DFT results

Formula; Space group; Method; Result
GeSeCl₂; No. 52; r²SCAN+rVV10 shifted to the HSE06 gap; "zero-frequency electronic refractive index 1.99; high-frequency relative permittivity 3.96; optical constant n at 589 nm 2.06; Δn(λ → ∞) 0.109; birefringence at 589 nm 0.134; Abbe no. 18"
Ca2AgHgF8; P-1; r²SCAN shifted to the HSE06 gap; "zero-frequency electronic refractive index 1.62; high-frequency relative permittivity 2.63; optical constant n at 589 nm 1.65; Δn(λ → ∞) 0.140; birefringence at 589 nm 0.169; Abbe no. 23"
AlCrV₂O₆; No. 146; r²SCAN+U shifted to the HSE06 gap; "zero-frequency electronic refractive index 2.17; high-frequency relative permittivity 4.72; optical constant n at 589 nm 2.28; Δn(λ → ∞) 0.028; birefringence at 589 nm 0.038; direct optical absorption onset E_onset at 1 μm⁻¹ 2.65 eV"
Ba₂PaVO₆; No. 225; r²SCAN shifted to the HSE06 gap; "zero-frequency electronic refractive index 2.07; high-frequency relative permittivity 4.29; optical constant n at 589 nm 2.12; direct optical absorption onset E_onset at 1 μm⁻¹ 3.57 eV; theoretical offset of the absorption onset above the band gap 0.96 eV; direct optical absorption onset E_onset at 10 μm⁻¹ 4.24 eV"
Cs₄CeY₃S₈; No. 166; r²SCAN+rVV10 shifted to the HSE06 gap; "zero-frequency electronic refractive index 2.01; high-frequency relative permittivity 4.05; optical constant n at 589 nm 2.06; Δn(λ → ∞) 0.046; birefringence at 589 nm 0.054; direct optical absorption onset E_onset at 1 μm⁻¹ 5.06 eV"
CaAgBiF6; P42nm; r²SCAN shifted to the HSE06 gap; "zero-frequency electronic refractive index 1.58; high-frequency relative permittivity 2.51; optical constant n at 589 nm 1.60; Δn(λ → ∞) 0.036; birefringence at 589 nm 0.038; Abbe no. 45"
KAgBeCl₄; No. 11; r²SCAN+rVV10 shifted to the HSE06 gap; "zero-frequency electronic refractive index 1.73; high-frequency relative permittivity 3.00; optical constant n at 589 nm 1.75; Δn(λ → ∞) 0.029; birefringence at 589 nm 0.030; Abbe no. 48"
Bi2SnS4; C2/m; r²SCAN+rVV10 shifted to the HSE06 gap; "zero-frequency electronic refractive index 3.55; high-frequency relative permittivity 12.6; optical constant n at 589 nm 4.26; Δn(λ → ∞) 0.255; birefringence at 589 nm 0.510; direct optical absorption onset E_onset at 1 μm⁻¹ 1.16 eV"
RbCuMnS₂; No. 119; r²SCAN shifted to the HSE06 gap; "zero-frequency electronic refractive index 2.28; high-frequency relative permittivity 5.21; optical constant n at 589 nm 2.43; Δn(λ → ∞) 0.200; birefringence at 589 nm 0.264; Abbe no. 10"
Cs₃Zn₂PaO₆; No. 164; r²SCAN shifted to the HSE06 gap; "zero-frequency electronic refractive index 1.81; high-frequency relative permittivity 3.27; optical constant n at 589 nm 1.85; Δn(λ → ∞) 0.025; birefringence at 589 nm 0.030; Abbe no. 30"
BaNiIrO₆; No. 149; r²SCAN+U shifted to the HSE06 gap; "zero-frequency electronic refractive index 2.58; high-frequency relative permittivity 6.64; optical constant n at 589 nm 2.69; Δn(λ → ∞) 0.318; birefringence at 589 nm 0.182; direct optical absorption onset E_onset at 1 μm⁻¹ 1.80 eV"
SrRu2O6; P-31m; r²SCAN shifted to the HSE06 gap; "zero-frequency electronic refractive index 2.52; high-frequency relative permittivity 6.35; optical constant n at 589 nm 2.90; Δn(λ → ∞) 0.470; birefringence at 589 nm 0.716; direct optical absorption onset E_onset at 1 μm⁻¹ 2.48 eV"
Mn₂RhO₆; No. 162; r²SCAN+U+rVV10 shifted to the HSE06 gap; "zero-frequency electronic refractive index 2.75; high-frequency relative permittivity 7.54; optical constant n at 589 nm 2.81; Δn(λ → ∞) 0.634; birefringence at 589 nm 0.477; direct optical absorption onset E_onset at 1 μm⁻¹ 1.43 eV"
NdTm₃S₆; No. 11; r²SCAN shifted to the HSE06 gap; "zero-frequency electronic refractive index 2.50; high-frequency relative permittivity 6.23; optical constant n at 589 nm 2.66; Δn(λ → ∞) 0.023; birefringence at 589 nm 0.035; direct optical absorption onset E_onset at 1 μm⁻¹ 2.48 eV"
C₂₈H₃₄N₄O₂; No. 2; r²SCAN+rVV10 shifted to the HSE06 gap; "zero-frequency electronic refractive index 1.84; high-frequency relative permittivity 3.38; optical constant n at 589 nm 1.97; Δn(λ → ∞) 0.463; birefringence at 589 nm 0.717; direct optical absorption onset E_onset at 1 μm⁻¹ 2.67 eV"
Fr₄RbP₄; No. 8; r²SCAN+rVV10 shifted to the HSE06 gap; "zero-frequency electronic refractive index 2.83; high-frequency relative permittivity 8.03; optical constant n at 589 nm 2.63; Δn(λ → ∞) 0.816; birefringence at 589 nm 0.260; direct optical absorption onset E_onset at 1 μm⁻¹ 0.84 eV"
KTlH₂Cl₄; No. 97; r²SCAN shifted to the HSE06 gap+SOC; "zero-frequency electronic refractive index 1.79; high-frequency relative permittivity 3.21; optical constant n at 589 nm 1.83; Δn(λ → ∞) 0.092; birefringence at 589 nm 0.095; Abbe no. 27"
Na₅OsO₄N; No. 63; r²SCAN shifted to the HSE06 gap; "zero-frequency electronic refractive index 1.84; high-frequency relative permittivity 3.38; optical constant n at 589 nm 1.90; Δn(λ → ∞) 0.113; birefringence at 589 nm 0.112; direct optical absorption onset E_onset at 1 μm⁻¹ 2.75 eV"
Na₂Mn₂S₃; No. 15; r²SCAN shifted to the HSE06 gap; "zero-frequency electronic refractive index 2.12; high-frequency relative permittivity 4.47; optical constant n at 589 nm 2.21; Δn(λ → ∞) 0.073; birefringence at 589 nm 0.091; Abbe no. 15"
lanthanum indate; No. 185; r²SCAN shifted to the HSE06 gap; "zero-frequency electronic refractive index 1.98; high-frequency relative permittivity 3.93; optical constant n at 589 nm 2.03; Δn(λ → ∞) 0.011; birefringence at 589 nm 0.011; Abbe no. 27"
NaLiPo; P4/nmm; r²SCAN shifted to the HSE06 gap+SOC; "zero-frequency electronic refractive index 2.49; high-frequency relative permittivity 6.22; optical constant n at 589 nm 2.75; Δn(λ → ∞) 0.005; birefringence at 589 nm 0.044; direct optical absorption onset E_onset at 1 μm⁻¹ 1.40 eV"
InTi₄Te₈; No. 160; r²SCAN+rVV10 shifted to the HSE06 gap; "zero-frequency electronic refractive index 4.10; high-frequency relative permittivity 16.8; optical constant n at 589 nm 3.46; Δn(λ → ∞) 0.151; birefringence at 589 nm 0.060; direct optical absorption onset E_onset at 1 μm⁻¹ 0.77 eV"
monoclinic tungsten dioxide; -; r²SCAN+U shifted to the HSE06 gap; "zero-frequency electronic refractive index 3.22; high-frequency relative permittivity 10.4; optical constant n at 589 nm 2.69; Δn(λ → ∞) 0.135; birefringence at 589 nm 1.279; direct optical absorption onset E_onset at 1 μm⁻¹ 0.47 eV"
AgGeF₆; No. 2; r²SCAN shifted to the HSE06 gap; "zero-frequency electronic refractive index 1.59; high-frequency relative permittivity 2.51; optical constant n at 589 nm 1.62; Δn(λ → ∞) 0.166; birefringence at 589 nm 0.199; Abbe no. 18"
LiScCoSb; No. 216; r²SCAN shifted to the HSE06 gap; "zero-frequency electronic refractive index 4.20; high-frequency relative permittivity 17.7; optical constant n at 589 nm 5.49; direct optical absorption onset E_onset at 1 μm⁻¹ 1.63 eV; theoretical offset of the absorption onset above the band gap 0.32 eV; direct optical absorption onset E_onset at 10 μm⁻¹ 1.65 eV"
Rb₄Ce₃TbS₈; No. 166; r²SCAN+rVV10 shifted to the HSE06 gap; "zero-frequency electronic refractive index 2.01; high-frequency relative permittivity 4.02; optical constant n at 589 nm 2.06; Δn(λ → ∞) 0.090; birefringence at 589 nm 0.106; Abbe no. 22"
Y₆CrGe₂S₁₄; No. 1; r²SCAN shifted to the HSE06 gap; "zero-frequency electronic refractive index 2.54; high-frequency relative permittivity 6.47; optical constant n at 589 nm 2.78; Δn(λ → ∞) 0.053; birefringence at 589 nm 0.195; direct optical absorption onset E_onset at 1 μm⁻¹ 1.74 eV"
KCaYBr₆; No. 163; r²SCAN+rVV10 shifted to the HSE06 gap; "zero-frequency electronic refractive index 1.74; high-frequency relative permittivity 3.02; optical constant n at 589 nm 1.77; Δn(λ → ∞) 0.011; birefringence at 589 nm 0.012; Abbe no. 32"
Ac(OH)₂I; No. 11; r²SCAN shifted to the HSE06 gap+SOC; "zero-frequency electronic refractive index 1.97; high-frequency relative permittivity 3.89; optical constant n at 589 nm 2.02; Δn(λ → ∞) 0.047; birefringence at 589 nm 0.048; Abbe no. 31"
RbMgAlCl₆; No. 163; r²SCAN+rVV10 shifted to the HSE06 gap; "zero-frequency electronic refractive index 1.63; high-frequency relative permittivity 2.67; optical constant n at 589 nm 1.65; Δn(λ → ∞) 0.004; birefringence at 589 nm 0.004; Abbe no. 52"
K3Cu2PdF9; P4/mmm; r²SCAN shifted to the HSE06 gap; "zero-frequency electronic refractive index 1.68; high-frequency relative permittivity 2.82; optical constant n at 589 nm 1.73; Δn(λ → ∞) 0.036; birefringence at 589 nm 0.038; Abbe no. 17"
ordered Cd₀.₈Zn₀.₂O; No. 79; r²SCAN shifted to the HSE06 gap; "zero-frequency electronic refractive index 2.24; high-frequency relative permittivity 5.04; optical constant n at 589 nm 2.41; Δn(λ → ∞) 0.006; birefringence at 589 nm 0.013; direct optical absorption onset E_onset at 1 μm⁻¹ 2.47 eV"